- an O vacancy near the interface of amorphous ZrO2 on amorphous SiO2, 1.3 Å into the amorphous ZrO2 from interface 2, at a site bonded to 3 Zr: TASK (remark: one site in one model; the glass itself may hold the carrier; the defect moves or rebonds away from this site; a nearby site is lower; a lower state of another sort isn't counted; a lower structure may be missing; the same calculation in HSE06 missed its lab check) (+2/0) charge transition level above the a-ZrO2 VBM 4.06 eV